First-principles data

* a-HfO2 with an OH site density of 6.7 sites/nm², reaction [C7H5O2]* + Hf(NMe2)4 → NMe2* + [C7H5O2]Hf(NMe2)3* (Hf(NMe2)4 = tetrakis(dimethylamido)hafnium) at a full inhibitor layer of benzoic acid (bound by PhCOOH + OH* → C7H5O2* + H2O; 5.0 per nm²), less one molecule per cell,, simulation cell cross-section 1.19 nm²: optB88-vdW//r²SCAN+rVV10 (remark: not checked against measurements; from a constrained structure, not a true saddle; one patch of a glass that a learned potential made) energy of the transition state with respect to the separated reactants 2.67 eV, surface reaction barrier starting from the adsorbed state 3.67 eV
* amorphous Si3N4 with 4.3 NH2 and 4.3 NH per nm², reaction [C2H4S2]H* + Hf(NMe2)4 → [C2H4S2]Hf(NMe2)3* + HNMe2 (Hf(NMe2)4 = tetrakis(dimethylamido)hafnium) at a full inhibitor layer of 1,2-ethanedithiol (bound by ethanedithiol + NH2* → C2H5S2* + NH3; 3.4 per nm²), 1.16 nm² cell: optB88-vdW//r²SCAN+rVV10 (remark: not checked against measurements; its edge-sharing tetrahedra may be unusually reactive; one patch of a glass that a learned potential made; the reference layer relaxed to a lower form; the slab has a lower form; the top may be a constrained point on the way into the layer) energy of the transition state with respect to the separated reactants -0.84 eV, surface reaction barrier starting from the adsorbed state 0.17 eV